Calculated properties

| Formula | Space group | Case | Method | Result |
|---|---|---|---|---|
| V4N3 | I4/mmm | (100) surface, 10.1 Å film | r²SCAN | average nearest-neighbor distance ⟨dNN⟩ 1.953 Å; slab thickness between the outermost nuclei 8.445 Å; separation of the closest pair of atoms 1.880 Å |
| HgSnS | P3m1 | (11-20) facet, 3.9 Å thin film | r²SCAN | average nearest-neighbor distance ⟨dNN⟩ 2.582 Å; slab thickness between the outermost nuclei 2.161 Å; separation of the closest pair of atoms 2.538 Å |
| AsP | R-3m | ultrathin sheet, 3-layer stack | r2SCAN+D3(BJ) | average nearest-neighbor distance ⟨dNN⟩ 2.380 Å; geometric thickness (center to center of the outermost atoms) 8.923 Å; average interlayer spacing 3.826 Å |
| YGaGe | P3m1 | (11-20) facet, 4.1 Å thin film | r²SCAN | average nearest-neighbor distance ⟨dNN⟩ 2.705 Å; slab thickness between the outermost nuclei 2.631 Å; separation of the closest pair of atoms 2.521 Å |